{"formula": "homogeneous gas reaction in which MoH2Cl2 and AlH3 swap ligands to yield MoH3Cl and AlH2Cl", "xc": "r²SCAN-D4//ωB97X-D3(BJ)", "remark": "not checked against measurements", "reaction enthalpy at 298 K [kJ/mol]": -11.7}
{"formula": "a 4-atom Mn cluster on Ru(0001), with a full layer of H in fcc hollows", "case": "unreacted with the surface", "xc": "RPBE", "remark": "the same calculation in r2SCAN+rVV10 missed its lab check; a larger cell may hold a lower, longer shape; rests on an intact structure that is metastable against reacting with the surface", "energy of the heaped or upright form less the flat-lying form [eV]": 0.53}
{"formula": "SiH3SiH2 adsorbed on Si-terminated CoSi2(111) precovered with 9.0 Cl per nm²", "case": "1.12 nm² cell", "xc": "optB88-vdW//rev-vdW-DF2", "remark": "the same calculation in rev-vdW-DF2 missed its lab check on clean surfaces; the layer rearranges into a higher form than its reference, and a lower one may exist; an adsorbed state may be short-lived; may include a further rebuilding of the surface", "formation energy (against SiH4(g) and H2(g)) [eV]": 0.84}
{"formula": "otherwise clean GaP(110)", "case": "reaction AsH3(g) + Cl* → AsH2* + HCl(g) (exchange with a surface group; the molecule's H atom bonds to the surface group's Cl atom, and the rest of the molecule stays on the surface) at a surface Ga atom, a neighbouring P bears H, 1.25 nm² cell", "xc": "transition-state theory on r²SCAN+rVV10", "remark": "not checked against measurements; the barrier may be largely the molecule's release from another site; the products lie above the transition state", "log10 of the rate of crossing the barrier in s⁻¹ (from the gas at 1 Torr, per free site, 400 °C)": -1.2, "log10 of the rate of crossing the barrier in s⁻¹ (from the gas at 1 Torr, per free site, 550 °C)": -0.5, "log10 of the rate of crossing the barrier in s⁻¹ (from the gas at 1 Torr, per free site, 700 °C)": 0.1, "log10 of the rate constant of crossing the barrier in s⁻¹ (from the adsorbed state, 400 °C)": 2.7, "log10 of the rate constant of crossing the barrier in s⁻¹ (from the adsorbed state, 550 °C)": 4.6, "log10 of the rate constant of crossing the barrier in s⁻¹ (from the adsorbed state, 700 °C)": 5.9}